Simulation summary

When Mg2Pd5P (Pbam) is calculated with r²SCAN, the ρλ along the worst axis is 26.7 ×10⁻¹⁶ Ω m².
We ran r²SCAN on orthorhombic MgGeN2 and found that its VB1–VB2 splitting is 0.01 eV.
We ran r²SCAN+U on Fe11O12 (P-1) and found that its average Fe Bader charge is 1.51 e and its average O Bader charge is -1.39 e.
We ran r²SCAN on Mg2FeH6 (Fm-3m) and found that its C11 is 182 GPa, its C12 is 36.9 GPa and its C44 is 63.7 GPa.
When La3IrNSe (P21/m) is calculated with r²SCAN+rVV10, the imaginary dielectric function ε2 (interband only) at 0.5 eV is 6.9, the imaginary dielectric function ε2 (interband only) at 0.75 eV is 9.1, the imaginary dielectric function ε2 (interband only) at 1 eV is 7.1, the imaginary dielectric function ε2 (interband only) at 1.25 eV is 5.3, the imaginary dielectric function ε2 (interband only) at 1.5 eV is 3.9 and the imaginary dielectric function ε2 (interband only) at 2 eV is 5.4.
When C4H8N6O2 (P21/c) is calculated with HSE06, the calculated smallest direct gap is 5.63 eV and the calculated Eg (with SOC) is 5.63 eV.
When C6H4Cl2N2Ni (Pnma) is calculated with r²SCAN+rVV10, the me* (DOS) is 6.9 m_0, the effective density of states in the conduction band at 300 K is 4.5e+20 cm⁻³, the separation between the lowest conduction band and the next one of the same spin is 0.00 eV, the effective mass of a hole (m*h) is 2.1 m_0, the m*_DOS,h is 3.8 m_0 and the effective density of states in the valence band at 300 K is 1.9e+20 cm⁻³.
When Ra2ReF8 (C2/m) is calculated with r²SCAN, the V/N is 19.6 Å³ per atom.
We ran r²SCAN on Zn3Ga4Al2 (P3m1) and found that its imaginary dielectric function ε2 (interband only) at 3 eV is 3.7 and its imaginary dielectric function ε2 (interband only) at 5 eV is 0.92.
When V3Cr3Ga2 (Pmm2) is calculated with r²SCAN, the V/N is 13.5 Å³ per atom.
When MgRuZn2 (P4/mmm) is calculated with r²SCAN, the number of electrons in occupied 4d states per Ru atom is 8.1, the occupied Ru 4d band centre relative to EF is -2.10 eV, the number of electrons in occupied 3d states per Zn atom is 10 and the occupied Zn 3d band centre relative to EF is -7.68 eV.
We ran r²SCAN on La2RhSn6 (Amm2) and found that its density of states at the Fermi energy including spin-orbit interaction is 0.45 per eV per atom.
When Y3C2Bi (P63/mmc) is calculated with r²SCAN, the wavelength at the reflectance minimum is 400 nm and the reflectance at the local minimum of the reflection spectrum is 37 %.
We ran r²SCAN+rVV10 on CsBaCuBr4 (P21/m) and found that its number of electrons in occupied 5p states per Cs atom is 6.0, its band center ε_5p − E_VBM of occupied Cs states is -8.23 eV, its number of electrons in occupied 5p states per Ba atom is 6.0, its band center ε_5p − E_VBM of occupied Ba states is -12.95 eV, its number of electrons in occupied 3d states per Cu atom is 9.9 and its band center ε_3d − E_VBM of occupied Cu states is -0.73 eV.
When Nb3Mo3B4 (Amm2) is calculated with r²SCAN, the plasma energy ħω_p is 4.16 eV, the root-mean-square Fermi velocity is 4.80 ×10⁵ m/s, the λ × ρ0 is 14.2 ×10⁻¹⁶ Ω m², the smallest intraband plasma frequency is 3.83 eV, the largest principal plasma frequency is 4.48 eV and the ρλ along the most favorable axis is 12.4 ×10⁻¹⁶ Ω m².
We ran r²SCAN+rVV10 shifted to the HSE06 gap on C13H13NOS (Pc) and found that its energy at which direct absorption first reaches 1 per micrometre is 4.41 eV, its calculated blueshift of the absorption onset from the bandgap is 0.11 eV, its energy at which direct absorption first reaches 10 per micrometre is 4.67 eV, its direct contribution to the absorption coefficient at 589 nm is 0.00 per μm and its theoretical maximum power conversion efficiency of a 0.5 μm thick solar cell from direct absorption is 0.0 %.